Calculated properties

According to PBEsol on r2SCAN geometries, Ag on Si's site in MoSi2 (I4/mmm) (rich limits set by the pure elements or spontaneous vacancies, ignoring other compounds) (remark: not checked against measurements; may not be converged with the cell's size) has a solution energy (Mo-rich, Ag from bulk Ag) of 1.97 eV and a solution energy (Si-rich, Ag from bulk Ag) of 2.87 eV. At the DFT (r2SCAN) level, polar orthorhombic (Pca21) Hf0.5Zr0.5O2 with uncompensated vacancies on 1.56% of the O sites ((111) film at +2% biaxial strain, one quasi-random Hf16Zr16O63 cell, single domain, axis 1 the long one and 3 along the polarization as counted from fluorite) (remark: not checked against measurements) shows an elastic constant C44 of 84 GPa, an elastic constant C55 of 66 GPa and an elastic constant C66 of 110 GPa. According to r2SCAN+rVV10, the etch step (*O)2SiF2 + CH3F(g) → (*O)SiF3 + *OCH3 (CH3F breaking the Si-O back bond; once the site has reacted with 1 HF) on α-cristobalite SiO2(101) surface with a coverage of 4.9 F/nm² (1.63 nm² cell) (remark: charges from the smooth valence density) has a total Bader charge of the atoms that came from the gas (at the transition state) of -0.11 e and a total Bader charge of the atoms that came from the gas (with the products adsorbed) of -0.22 e. According to DFT (r2SCAN), an In atom (bonded to 5 O; 3.09 Å from the defect) at interstitial H (charge -1; as H on metal; nearest metals In at 1.9 Å, In at 2.0 Å, Ga at 2.8 Å, In at 3.0 Å and In at 3.1 Å) in amorphous indium gallium zinc oxide with an atomic ratio of In:Ga:Zn = 4:1:1 (remark: such values missed their lab check, which had only other elements; a learned potential made the glass; usually not the lowest form at this charge) has a quadrupole coupling C_Q of ¹¹⁵In of -172 MHz and a field-gradient asymmetry η of 0.86. At the DFT (r2SCAN) level, Ru interstitial migration in monoclinic zirconia (#14) (path: the lowest for long-range travel within one plane, charge +1) (remark: a rival form or path lies close; the supercell may bias an open shell's anisotropy; a doubtful electronic state; not checked against measurements) shows a migration barrier at a hydrostatic volume change of -1.5% of 2.904 eV, a migration barrier at a hydrostatic volume change of +1.5% of 2.903 eV, a migration barrier at -2% biaxial strain in the (001) plane of 3.018 eV, a migration barrier at +2% biaxial strain in the (001) plane of 2.787 eV, a migration barrier at -1% strain under uniaxial stress along [100] of 2.821 eV and a migration barrier at +1% strain under uniaxial stress along [100] of 3.019 eV. At the PBEsol on rescaled r2SCAN geometries level, a free-standing 0.44 nm diameter [001] nanowire of WSi2 (I4/mmm) (9 atoms per repeat, as W3Si6, 300 K, current along the wire) (remark: not checked against measurements; partly reconstructed from the ideal cut) shows a ballistic conductance (Fermi level shifted by -0.2 eV) of 2.37 G₀, a ballistic conductance (Fermi level shifted by -0.1 eV) of 2.05 G₀, a ballistic conductance (Fermi level shifted by +0.1 eV) of 1.58 G₀ and a ballistic conductance (Fermi level shifted by +0.2 eV) of 1.88 G₀. At the ωB97M(2)//PBE0-D3(BJ) level, the gas-phase reaction SiF3(NHtBu) → SiF3(NH2) + Me2C=CH2 (remark: not checked against measurements) shows a reaction enthalpy at 298 K of 68.0 kJ/mol. According to r2SCAN+rVV10, CH4 on OH-terminated hexagonal La2O3(0001) with 10.0 OH per square nanometre (coverage 0.83 per nm², intact) (remark: one of several forms of this termination; the surface is metastable, as it has a lower form) has a deformation energy of the surface of 0.00 eV, a deformation energy of the adsorbate of 0.00 eV, an interaction energy of the deformed adsorbate and surface of -0.23 eV, a nonlocal dispersion term of the adsorption energy of -0.14 eV, a zero-point energy change on adsorption of 0.03 eV and a highest harmonic wavenumber of the adsorbate of 3140 cm-1. At the ωB97M-V//ωB97X-D3(BJ) level, gaseous PH(NH2) (name: amidohydridophosphorus) (remark: a structure keeps a stray imaginary mode) shows a change in the cation's energy on relaxing from the neutral's geometry of -0.18 eV. At the optB88-vdW//rev-vdW-DF2 level, Ni(111) with adsorbed cyclo-CH2CH2CH2CH2CH2 (remark: the same calculation in rev-vdW-DF2 missed its lab check) shows an adsorption energy (negative if bound) of -0.63 eV and a formation energy (against CH4(g) and H2(g)) of 2.85 eV. According to RPBE-D3//r2SCAN+rVV10, EtSH adsorbed on bare β-Si3N4(0001) (coverage 0.67 per nm², intact) (remark: not checked against measurements; the surface is metastable, as it has a lower form; at best metastable, as a reacted form is lower in r2SCAN+rVV10) has an adsorption energy (negative if bound) of -1.76 eV. At the rev-vdW-DF2 level, the reaction Co(EtCp)2* → Co(cyclo[C(CHCH3)CHCHCHCH])(EtCp)* + H* on Al/Co-terminated CoAl(110) precovered with 1.9 CH3CH(CH2)CH3 per nm² (1.6 nm² cell) (remark: this method missed its lab check on clean surfaces' barriers; the program warned about an electronic state; any barrier to entering the layer is left out) shows an energy of the transition state relative to the gas-phase reactant of -0.78 eV.